With LDA on r2SCAN+rVV10 geometries, we obtain for a free-standing (-111) film of 6 cation layers cut from monoclinic (P21/c) HfO2 (bare, doped with 1 Nb for Hf and 1 N for O per 44 Å² cell, dopants in the middle layers) (remark: not checked against measurements) a solution energy (taking up monoclinic NbON and giving off monoclinic HfO2) of 0.599 eV per Nb and a magnitude of the doping-induced change in the vacuum-level step of 0.04 eV.